With r2SCAN meta-GGA, we obtain for a Zn atom (bonded to 4 O; to 5 O without the defect; 3.48 Å from the defect) at an O vacancy holding one H (charge +1; as H on metal; the missing O was bonded to 1 In, 1 Ga and 2 Zn; nearest metals Ga at 1.9 Å, Zn at 2.3 Å, Zn at 2.4 Å, In at 2.5 Å and Zn at 3.2 Å) in amorphous InGaZnO4 (remark: such values missed their lab check; a learned potential made the glass) a ⁶⁷Zn NQCC (C_Q) of 12.7 MHz and a quadrupolar asymmetry of 0.62.